Calculated properties

| compound | symmetry | system | functional | remark | result |
|---|---|---|---|---|---|
| amorphous WO3 with 4.1 OH/nm² (model of the native oxide on W) | - | reaction C2H5O* → C2H4O + H* at a full inhibitor layer of ethanol (bound by EtOH + OH* → C2H5O* + H2O; 3.4 per nm²), 1.46 nm² surface unit cell | transition-state theory on HSE06-D3(BJ)//r²SCAN+rVV10 | r2SCAN+rVV10 missed its lab check on layers' densities and losses; its electronic state is in doubt; may be too low, as electrons probably enter the slab's coarsely sampled conduction band; one patch of a glass that a learned potential made; the loss may only thin the layer; with estimated vibrations | log10(net TOF / s⁻¹) at 150 °C, without competing reactions -16.6; log10(net TOF / s⁻¹) at 250 °C, without competing reactions -10.3; log10(net TOF / s⁻¹) at 350 °C, without competing reactions -6.1; log10(net TOF / s⁻¹) at 450 °C, without competing reactions -3.2 |
| Si3Ge (P-4m2) with B on 2.08% of the Ge sites (2.5×10²⁰ cm⁻³) | - | ordered alloy, periodic array of neutral dopants, at the undoped r2SCAN lattice, no spin-orbit coupling | r2SCAN | not checked against measurements | doped-to-undoped band velocity ratio at the Fermi surface, corrected for supercell band folding 0.99; retained spectral weight (unfolded band, Fermi surface) 99 %; projection of the band onto B atoms at the Fermi surface 0.8 %; projection of the pristine host band onto the atom the dopant replaces, at the Fermi surface 0.7 % |
| the reaction CH2CH* → CH2* + CH* on Si-terminated ZrSi2(021) (axes c < a < b) | - | - | optB88-vdW//rev-vdW-DF2 | the same calculation in rev-vdW-DF2 missed its lab check | E_a from the adsorbed reactant 0.96 eV |
| a (100) superlattice of rutile TiO2 and GeO2 | - | 3 and 3 cation planes in turn, stress-free, space group P2/m, the ideal rutile cell's axes | PBEsol on r²SCAN+rVV10 geometries | this method missed its lab check | ε_∞,aa 5.54; ε_∞ along b 5.71; ε_∞ along c 6.80 |
| amorphous InGaZnO4 of low density (4.75 g/cm³) | - | O atom (bonded to 2 In and 1 Zn; 2.90 Å from the defect) at interstitial H (charge +1; as a hydroxyl; nearest metals In at 2.7 Å, In at 2.8 Å, Zn at 2.9 Å, In at 3.2 Å and In at 3.6 Å) | r2SCAN | not checked against measurements; a learned potential made the glass; includes a lasting rearrangement of the glass; without the cell's charged background, about 0.2 eV higher per unit of positive charge; with the core hole its sign may differ | O 1s binding energy shift in the initial-state approximation, relative to the O mean in the pristine film 0.01 eV; initial-state O 1s core-level binding energy shift relative to the same atom in the defect-free structure 0.52 eV |
| clean (111) surface of rhodium | - | surface Rh atom (bonded to 9 Rh, and to Hf of the adsorbate; level with the adsorbate-free surface's top heavy atom) beside the adsorbed product of the step HfCl4 → HfCl3* + Cl*, adsorbate coverage of 1.01 per nm² | r²SCAN+rVV10 | the product may have lower forms | minimum bond distance r_min(Rh–Rh) 2.61 Å; largest bonded Rh–Rh distance 2.76 Å; rhodium–hafnium bond distance to the adsorbate 2.46 Å |
| Heusler SnPd2Y | - | r2SCAN-relaxed structure | PBEsol + Boltzmann transport with a constant mean free path | not checked against measurements; the lattice has imaginary phonons at 295 K in one or more functionals | [ρ(B) − ρ(0)]/ρ(0) (orbital, B ⊥ J, mean of three axes, Bλ = 100 T nm) 1.6 %; [ρ(B) − ρ(0)]/ρ(0) (orbital, B ⊥ J, mean of three axes, Bλ = 1000 T nm) 43 %; orbital Δρ_∥/ρ_0 averaged over three axes at Bℓ = 100 T·nm 1.2 %; orbital Δρ_∥/ρ_0 averaged over three axes at Bℓ = 1000 T·nm 27 % |
| the (312) twin boundary in C11b MoSi2 | - | - | PBEsol | not checked against measurements | specific grain boundary energy 2.210 J/m2 |
| (110) 180° DW in the tetragonal phase of PbTiO3 | - | - | LDA on r²SCAN+rVV10 geometries | not checked against measurements; may not be converged with the cell's length | Peierls energy barrier for one-step translation of the whole domain wall 126.7 mJ/m² |
| fluorinated α-Al2O3(0001), with 15.3 F per nm² | - | reaction Al* + 3 F* + 2 HCOOH(g) → Al vacancy + AlF(HCOO)2(g) + 2 HF(g) at a top Al atom (originally bonded to 3 O and 3 F), 1.37 nm² cell | rev-vdW-DF2//r²SCAN+rVV10 | r2SCAN+rVV10 missed its lab check on which materials etch | overall reaction energy per removed atom 3.93 eV |
| Heusler AlHfNi2 | Fm-3m, no. 225 | r2SCAN-relaxed structure | HSE06 | - | Sharvin conductance per unit area through the (001) plane 0.659 ×10¹⁵ S/m²; Sharvin conductance per unit area through the (110) plane 0.749 ×10¹⁵ S/m²; Sharvin conductance per unit area through the (111) plane 0.805 ×10¹⁵ S/m² |
| near-interface oxygen vacancy in a-HfO2/a-InGa3Zn2O8 | - | 2.6 Å into the amorphous InGa3Zn2O8 from interface 2, total charge 0, reaction: the O vacancy + H2 → 2 H on its cations | HISS | one path at one site in one model; the H2 is bound to the site; not checked against measurements | energy of the initial state with respect to the neutral site plus free H2 1.01 eV; energy at the top of the minimum-energy path relative to the unreacted neutral site and isolated H2 1.46 eV; FS energy referenced to the separated reactants, neutral site and gas-phase H2 0.11 eV |
| W(110) surface carrying 4.7 adsorbed chlorine atoms per nm², with no termination before adsorption | - | removal of one surface atom as W(g), surface unit cell of 0.85 nm² | RPBE//r²SCAN+rVV10 | not checked against measurements; an upper bound | lowest removal energy found among the sites, with any ligands supplied by the surface 8.49 eV |
| Ir(111) surface with a 1/4 ML (2×2) oxygen overlayer in fcc hollow sites | - | N atom (bonded to 2 C and Hf, and to Ir of the surface; one of 2 alike) of intact adsorbed Hf(NMe2)4, adsorbate coverage of 0.98 per nm² | PBEsol ΔSCF on r²SCAN+rVV10 geometries | not checked against measurements | chemical shift of the nitrogen 1s binding energy relative to N with 2 C and one Hf as neighbours in TDMAH vapour, with the surface's pre-adsorption work function added 0.64 eV |
| Si-C bond breaking in the Si(OH)3-CH2SiH3 model cluster for SiC or SiCO (etchant: HF, solvent: water) | - | 1 further explicit water, etchant at 1 mol/L, dissociative path | PBE0-D3(BJ)/SMD//B3LYP-D4 | this method missed its lab check; the change with temperature is unreliable | log10(k_Eyring/s⁻¹) per bond at 80 °C with 1 mol/L etchant -11.8 |
| Ni5Al3 | Cmmm | Ni on Al's site, the 2b Al site, with the a axis shorter than b | r²SCAN + dilute-defect thermodynamics | not checked against measurements | low-T effective defect formation energy, E_f^eff, for the on-stoichiometry crystal 0.45 eV |